Calculated properties

α-cristobalite GeO2 | HSE06@PBE | calculated band gap 5.07 eV; vs lab value: GeO2 (rutile, P42/mnm): optical gap = 5.35 eV (direct-allowed transition)
NaCl-type ErAs | DFT (PBEsol) (remark: not the ground state) | electronic DOS in a window of about ±0.2 eV centered on the Fermi energy 3.759 states/eV per atom | average v_F 0.700 10⁵ m/s | spin polarisation near the Fermi level -90.60 % | maximum local spin moment 2.634 μB
Al1 Pd4 Zn1 (space group Pmn2_1), (100) face, 6.1 Å film | DFT (PBE) | workfunction 4.50 eV
Ga3 In9 S2 Se9 Te1 (space group P31m) | DFT-LDA (remark: doubtful: it includes the strain energy of another functional's geometry) | excess enthalpy over a mechanical mixture of P3m1 In3GaSe3S and P3m1 In3GaSe3Te -4.429 meV per atom